Calculations on As substituting for Ge in CaPtGeSi2 (I4mm) (1 in 9) with r²SCAN yield a density of electronic states g(E) within roughly 0.4 eV on either side of the Fermi level of 0.266 states/eV per atom. With OFR2, we obtain for a vanadium dopant on a Ti site in SrTiIr (P4/nmm) (1 in 8) a density of electronic states g(E) within roughly 0.4 eV on either side of the Fermi level of 0.917 states/eV per atom. Calculations on a Cu dopant on a Co site (Cu_Co) in TiCo2Ga (Fm-3m) (1 in 16) with r²SCAN yield a density of electronic states g(E) within roughly 0.4 eV on either side of the Fermi level of 0.376 states/eV per atom, a spin polarization ratio near the Fermi energy of 55.77 %, a net spin magnetic moment per cell of 10.03 μB and a largest on-site spin moment of 1.052 μB. Calculations on Nb2WSiGe (Pmc2_1) with r²SCAN yield a density of electronic states g(E) within roughly 0.4 eV on either side of the Fermi level of 0.553 states/eV per atom, a GH of 119.1 GPa, an E_Hill of 301.4 GPa, an energy relative to the composition-weighted average of Nb2WSi2 and Nb2WGe2 in their P4/mbm forms of 0.331 meV per atom, a Poisson's ratio νH in the Hill approximation of 0.266 and an aggregate compressional wave velocity VP of 6.128 km s⁻¹. With PBEsol, we obtain for a neutral Te vacancy (V_Te) (site 2 of 2) in Y8CuTe4Se3 (R-3m) (32-atom cell) a density of electronic states g(E) within roughly 0.4 eV on either side of the Fermi level of 0.526 states/eV per atom. With HSE06, we obtain for a Pb dopant on an Al site (Pb_Al) in BaZn3Al4 (P4/mmm) (1 in 16) a density of electronic states g(E) within roughly 0.4 eV on either side of the Fermi level of 0.294 states/eV per atom. With PBEsol, we obtain for a Pd dopant on a Ru site (Pd_Ru) (site 3 of 4) in Ti2NbRu3 (P4/mmm) (4.17% Pd) (remark: doubtful: the cells may differ in a second way, such as a distortion that only some of them made, so their differences needn't come from the stated change) a density of electronic states g(E) within roughly 0.4 eV on either side of the Fermi level of 0.648 states/eV per atom. Calculations on Cu substituting for Si in Fe5Si3 (P63/mcm) (1 in 12) with PBEsol yield a density of electronic states g(E) within roughly 0.4 eV on either side of the Fermi level of 0.905 states/eV per atom, a spin polarization ratio near the Fermi energy of -36.61 %, a net spin magnetic moment per cell of 31.63 μB and a largest on-site spin moment of 2.279 μB.